Computed values

1. BaH4O2BrCl (Cm): HSE06 hybrid DFT formation energy -1.57 eV per atom
2. Al3Ga2As5 (I-4m2): r2SCAN meta-GGA lowest optical phonon at the zone centre (negative if imaginary) 69.75 cm⁻¹
3. Ga2SrO4 (Pnma): r2SCAN meta-GGA hole mass (harmonic mean over directions) 1.407 m_e
4. ZnCdMg2Te4 (Pmm2), +1.12% shear strain between [010] and [100]: HSE06 hybrid DFT computed band gap 2.37 eV
5. Al2CTe (I-42d): DFT-LDA hole mass (harmonic mean over directions) 0.428 m_e
6. BaO3 (Aea2), at 5 GPa: r2SCAN+D3(BJ) computed smallest direct gap 3.335 eV
7. RhPdYGe2 (I-4m2): DFT (PBEsol) resistivity times mean free path, ρλ (in the basal plane) 21.42 10⁻¹⁶ Ω m², resistivity times mean free path, ρλ (along c) 11.12 10⁻¹⁶ Ω m², Poisson's ratio (Hill average) 0.341, longitudinal speed of sound in a polycrystal 4.856 km/s, transverse speed of sound in a polycrystal 2.386 km/s, elastic Debye temperature 308.2 K
8. Cu2V3 (I4/mmm), at 6 GPa: r2SCAN meta-GGA lowest optical phonon at the zone centre (negative if imaginary) 155.3 cm⁻¹
9. CuMo (Amm2): PET-OMat-S (machine-learned potential) volume 14.0 Å³ per atom
10. layered MoLiO2 (R-3m): HSE06 hybrid DFT computed band gap 0.00 eV
11. ZnAgCuSiTe4 (I-4): DFT (PBEsol) formation energy -0.12 eV per atom
12. TeI3 (Cm): HSE06+D3 mean distance from the I site to its first shell of neighbours 2.923 Å